Computed values

## indium gallium zinc oxide (InGaZnO₄) [P2/m], Si dopant on a Ga site (Si(Ga)), row-ordered Ga/Zn, charge state +1, Cs symmetry
r²SCAN results
interatomic distance d_Si–O from the defect Si, averaged over 4 adjacent O atoms: 1.660 Å
total magnetic moment (spin contribution): 0 μB

## amorphous SiO2 with 4.1 OH per nm², band of the rock of CH3 bonded to C (mixed with the C-C stretch of CH2 bonded to C and Si; the lower in wavenumber of 2 such; one mode per cell) at the reacting site after the step O-H* + Si(nPr)Cl3 → O-Si(nPr)Cl2* + HCl, 1.5 nm² cell
PBEsol results
remark: not checked against measurements; one small patch, and a learned potential made the glass; the product may have lower forms; rough, from few k-points
integrated IR absorption intensity per cell, summed over both in-plane polarisations: 10 km/mol

## H/Si(100)-(2×1) (1 ML, one H per dimer atom), C atom (in C11H21O2; bonded to 4 C; one of 2 alike) of reacted 2,2,6,6-tetramethyl-3,5-heptanedione (enol) (turned into C11H21O2 (with H from the slab, on Si)), adsorbate coverage of 0.42 per nm²
HSE06 ΔSCF on r2SCAN+rVV10 geometries results
remark: not checked against measurements; other products may be lower
core-level C 1s binding-energy shift (relative to C bonded to 4 C in gaseous Hthd, 1.53, 1.53, 1.54 and 1.54 Å from its heavy neighbours): -1.25 eV

## 3-layer stack of MoSi2N4 in AbBcBbA BaAcAaB AbBcBbA stacking, stacking notation starts at the bottom, capitals mark anions
r2SCAN+rVV10 results
in-plane lattice constant held at the single-layer value: 2.891 Å

## Gd-doped polar orthorhombic Hf₀.₅Zr₀.₅O₂ (Pca2₁) with Gd on 12.5% of cation sites and charge-compensating vacancies on 3.12% of O sites, 0 GPa, Hf₁₄Zr₁₄Gd₄O₆₂ quasirandom supercell, single configuration
r2SCAN+rVV10 results
volume per cation: 34.41 Å^3
mean polar off-site displacement of the anion sublattice from fluorite: 0.239 Å

## gas-phase dissociation MgCpH → MgCp + H
ωB97M-V//ωB97X-D3(BJ) results
remark: not checked against measurements
ΔE_diss(0 K): 3.15 eV

## fcc Ir [Fm-3m], averaged over orientations, single crystal with fully diffuse surfaces
r2SCAN + a Boltzmann size-effect model results
ρ_film (5 nm, 295 K): 8.24 uOhm cm
ρ_film (10 nm, 295 K): 6.45 uOhm cm
ρ_film (20 nm, 295 K): 5.51 uOhm cm
ρ_film (50 nm, 295 K): 4.98 uOhm cm

## free-standing (001) slab of antipolar orthorhombic (Pbca) Hf₀.₅Zr₀.₅O₂ with 6 cation layers, indices based on a 10.0 × 5.2 × 5.1 Å unit cell, layered Hf/Zr ordering, 5 adsorbed H₂O per face, 53 Å² surface cell
one-shot HSE06 on r2SCAN+rVV10 orbitals and geometries results
remark: not checked against measurements; some molecules are loosely bound and turn easily; sensitive to the arrangement of H; the k-mesh can miss a band edge
depth of the bulk conduction band minimum below the mean vacuum level of the two faces: 1.53 eV

## H₃PO₄-assisted reaction of H2O with Si(OSiH₃)₃-F (a fluorinated SiO₂ model cluster) that breaks the Si-F bond in aqueous solution, plus 3 explicit H2O, etchant conc. 1 M, proceeding associatively
LC-ωPBE-D3(BJ)/SMD//B3LYP-D4 results
remark: this method missed its lab check; in ωB97M-V/SMD it lies below a neighboring minimum, so is no barrier from that side
free energy of the hydrogen-transfer transition state TS2 with respect to the isolated reactants at 25 °C: 50.0 kJ mol⁻¹

## (100) face of bare copper, ordered monolayer of the carboxylic acid C19H38O2 (R-COOH → RCOO* + ½ H2, R = octadecyl), packing density 4.51 molecules/nm², 2 per supercell
r2SCAN+rVV10 on rev-vdW-DF2 geometries results
remark: this kind of calculation missed its lab check; such changes were mostly too negative
ΔWF upon coating: -0.81 eV

## breakdown of Ti(NH₂)I₂ already adsorbed on N/Ti-terminated TiN(100) into TiI₂* and NH₂*
rev-vdW-DF2 results
TS Ti···N distance (bond cleavage): 3.05 Å
magnitude of the imaginary frequency at the transition state in the rigid-slab approximation: 90 1/cm
total net Bader charge of the adsorbed species in the TS geometry: -0.53 e
zero-point energy contribution to the forward activation barrier: -0.01 eV

## In-Zn-O in the amorphous phase (In:Zn at. ratio 1:3), 81 O atoms, sample 3, generated by quenching, no defect introduced
r²SCAN results
remark: such values missed their lab check; a learned potential made the glass
mean abs(C_Q) of O-17 over all sites: 2.34 MHz
mean oxygen-17 quadrupolar coupling magnitude C_Q for the 4 atoms with 3 metal nearest neighbours: 3.69 MHz
mean oxygen-17 quadrupolar coupling magnitude C_Q for the 74 atoms with 4 metal nearest neighbours: 2.26 MHz
mean oxygen-17 quadrupolar coupling magnitude C_Q for the 3 atoms with 5 metal nearest neighbours: 2.36 MHz